PBEsol with a finer k-mesh on r²SCAN+rVV10 geometries run on ferroelectric Pca2_1 Hf0.5Zr0.5O2(111) film sandwiched between Ru(0001) electrodes under short-circuit conditions, 6 cation planes thick, ordered alloy, hcp Ru strained to fit the film, abrupt single-domain model, polarization counted from cubic fluorite, with 1/2 O removed for each outermost cation at its top interface (remark: not checked against measurements) finished: energy difference between the two polarisation directions (upward minus downward) = -0.12 J m⁻²
PBEsol with a finer k-mesh on r²SCAN+rVV10 geometries run on short-circuited metal-insulator-metal stack (metal: Pt(111), insulator: wurtzite Al0.67Sc0.33N(0001)), 8 cation planes thick, ordered alloy with zigzag chains of the rarer cation, fcc Pt strained to fit the film, abrupt single-domain model, with 1/3 N removed for each outermost cation at its top interface (remark: not checked against measurements) finished: energy difference between the two polarisation directions (upward minus downward) = 0.50 J m⁻²
LDA on r²SCAN+rVV10 geometries run on a shorted capacitor of tetragonal (P4mm) PbTiO3 (001) between Pt(001) electrodes, 17 cation planes thick, ending in PbO, fcc Pt strained to fit the film, abrupt single-domain model, with La in place of all the outermost cations at its top interface (remark: not checked against measurements) finished: energy difference between the two polarisation directions (upward minus downward) = 0.43 J m⁻²
RPBE on r²SCAN+rVV10 geometries run on a shorted capacitor of tetragonal (P4mm) PbTiO3 (001) between V(001) electrodes, 16 cation planes thick, ending in TiO2 below and PbO above, bcc V strained to fit the film, abrupt single-domain model (remark: not checked against measurements; the electrode is strained by up to 7.9%) finished: energy difference between the two polarisation directions (upward minus downward) = -0.85 J m⁻²
spin-polarized r²SCAN+rVV10 on geometries relaxed without spin run on a shorted capacitor of tetragonal (P4mm) PbTiO3 (001) between TiN(001) electrodes, 16 cation planes thick, ending in TiO2 below and PbO above, rock-salt TiN strained to fit the film, abrupt single-domain model (remark: not checked against measurements; the electrode is strained by up to 8.1%) finished: energy difference between the two polarisation directions (upward minus downward) = 1.89 J m⁻²
spin-polarized r²SCAN+rVV10 on geometries relaxed without spin run on shorted BaTiO3 FeCAP (P4mm phase, (001) orientation) with SrO-terminated SrRuO3(001) on both sides, 17 cation planes thick, ending in TiO2, cubic perovskite SrRuO3 strained to fit the film, abrupt single-domain model, with Hf in place of all the outermost cations at its top interface (remark: not checked against measurements) finished: energy difference between the two polarisation directions (upward minus downward) = 0.04 J m⁻²
PBEsol with a finer k-mesh on r²SCAN+rVV10 geometries run on ferroelectric Pca2_1 Hf0.5Zr0.5O2(001) film sandwiched between Mo(110) electrodes under short-circuit conditions, 8 cation planes thick, ordered alloy, bcc Mo strained to fit the film, abrupt single-domain model, polarization counted from cubic fluorite, with 1/2 O removed and 1/2 F added for each outermost cation at its top interface (remark: not checked against measurements) finished: energy difference between the two polarisation directions (upward minus downward) = -0.15 J m⁻²
RPBE on r²SCAN+rVV10 geometries run on TiN/o-Hf0.5Zr0.5O2/TiN stack in short circuit ((001)-oriented Pca2_1 film, Ti-terminated (111) electrodes), 8 cation planes thick, ordered alloy, rock-salt TiN strained to fit the film, abrupt single-domain model, polarization counted from cubic fluorite, with 1 O removed for each outermost cation at its top interface (remark: not checked against measurements; an energy is sensitive to spin) finished: energy difference between the two polarisation directions (upward minus downward) = -0.02 J m⁻²
PBEsol with a finer k-mesh on r²SCAN+rVV10 geometries run on a shorted capacitor of tetragonal (P4mm) KNbO3 (001) between TiC(001) electrodes, 16 cation planes thick, ending in NbO2 below and KO above, rock-salt TiC strained to fit the film, abrupt single-domain model (remark: not checked against measurements; the electrode is strained by up to 8.1%) finished: energy difference between the two polarisation directions (upward minus downward) = -0.09 J m⁻²
PBEsol with a finer k-mesh on r²SCAN+rVV10 geometries run on short-circuited Ir(001)/BaTiO3(001)/Ir(001) capacitor with a tetragonal P4mm film, 16 cation planes thick, ending in TiO2 below and BaO above, fcc Ir strained to fit the film, abrupt single-domain model (remark: not checked against measurements) finished: energy difference between the two polarisation directions (upward minus downward) = -0.50 J m⁻²
r²SCAN+rVV10 run on shorted PbTiO3 FeCAP (P4mm phase, (001) orientation) with SrO-terminated SrRuO3(001) on both sides, 17 cation planes thick, ending in TiO2, cubic perovskite SrRuO3 strained to fit the film, abrupt single-domain model, with Sn in place of all the outermost cations at its top interface (remark: not checked against measurements) finished: energy difference between the two polarisation directions (upward minus downward) = 0.32 J m⁻²
PBEsol with a finer k-mesh on r²SCAN+rVV10 geometries run on ferroelectric Pca2_1 Hf0.5Zr0.5O2(001) film sandwiched between W(110) electrodes under short-circuit conditions, 8 cation planes thick, ordered alloy, bcc W strained to fit the film, abrupt single-domain model, polarization counted from cubic fluorite, with 1/2 O removed and 1/2 F added for each outermost cation at its top interface (remark: not checked against measurements) finished: energy difference between the two polarisation directions (upward minus downward) = -0.15 J m⁻²